Simulation summary

triclinic Hg₂Ge₂PAs₃ [P1, No. 1]; ωB97X (remark: doubtful: it includes the strain energy of another functional's geometry); ΔE relative to the C2 ordered structure (50% unlike pairs): 1.162 meV/atom
triclinic Au₂ClF₃ [P1̄, No. 2]; r2SCAN+D3(BJ) (remark: doubtful: it includes the strain energy of another functional's geometry); ΔE relative to the C2 ordered structure (50% unlike pairs): -33.89 meV/atom